{"compound": "NiCu", "system": "(11-20)-oriented film, ~7 Å thick ({110} of the parent cubic lattice), outermost Cu replaced by Ru", "method": "PBEsol", "work function [eV]": 4.59}
{"compound": "NiAs-type PtSn (11-20) surface", "space_group": "#194", "system": "8.2-Å-thick slab", "method": "PBEsol", "work function [eV]": 4.65}
{"compound": "cubic W (tungsten)", "space_group": "#229", "system": "(111) face, 10.9-Å-thick slab", "method": "PBEsol", "mean distance to the nearest neighbour [Å]": 2.602, "distance between the film's outermost nuclei [Å]": 9.491, "shortest distance between two atoms [Å]": 2.487}
{"compound": "monoclinic PdNiGeSi", "space_group": "#11", "system": "point defect Ge(Pd)^{×}, 32 atoms/cell", "method": "r2SCAN", "density of states within about 0.4 eV of the Fermi level [states/eV per atom]": 0.347}
{"compound": "tetragonal HfZrCN", "space_group": "#123", "method": "PBE", "density of states within about 0.4 eV of the Fermi level [states/eV per atom]": 0.229}
{"compound": "trigonal Pb3SSeTe (11-20) surface", "space_group": "#156", "system": "4.3-Å-thick slab", "method": "LDA", "ionization potential [eV]": 4.98}
{"compound": "monoclinic W2MoReS8", "space_group": "#6", "system": "free-standing 2D crystal, N = 2 layers", "method": "PBE+D3(BJ)", "density of states within about 0.2 eV of the Fermi level [states/eV per atom]": 0.449}
{"compound": "NiZn", "system": "(110) film, about 12 Å thick, with Ag for the outermost Zn", "method": "PBE", "work function [eV]": 4.66}
{"compound": "WMoSeTe3", "space_group": "P3m1", "system": "neutral Se-on-W antisite, 24-atom cell, from the pure elements", "method": "LDA", "remark": "doubtful: it includes the strain energy of another functional's geometry", "formation energy [eV]": 2.14}
{"compound": "hexagonal Mg2PCl (11-20) surface", "space_group": "#187", "system": "11.2-Å-thick slab", "method": "LDA", "ionization potential [eV]": 5.13}
{"compound": "orthorhombic AgCuNiSn (100) surface", "space_group": "#31", "system": "4.3-Å-thick slab", "method": "PBEsol", "work function [eV]": 4.44}
{"compound": "BeSnP2", "system": "(110)-oriented film, film thickness ~10 Å, plane indexed on the ordered lattice", "method": "HSE06@PBE", "ionization potential [eV]": 5.61}
{"compound": "MgCu2", "space_group": "Fd-3m", "method": "PBE", "lattice constant a [Å]": 7.049, "experimental value": "a = 7.05 Å (cubic Laves, MgCu2 type)"}
{"compound": "HfSn2SSe5", "system": "free-standing 2D crystal", "method": "PBE", "calculated band gap [eV]": 0.40}
{"compound": "monoclinic Mg4ZnCdO6", "space_group": "#6", "method": "PBEsol", "shear modulus (Hill average) [GPa]": 88.86, "Young's modulus (Hill average) [GPa]": 224.4, "highest zone-centre vibration of the computed cell [cm⁻¹]": 595.0, "energy of mixing from Mg2ZnO3 and Mg2CdO3 in the P21/m structure [meV/atom]": 14.27, "Poisson's ratio (Hill average)": 0.263, "longitudinal speed of sound in a polycrystal [km/s]": 7.352}
{"compound": "rhombohedral WMo3 (0001) surface", "space_group": "#166", "system": "5.5-Å-thick slab", "method": "PBE", "work function [eV]": 4.05}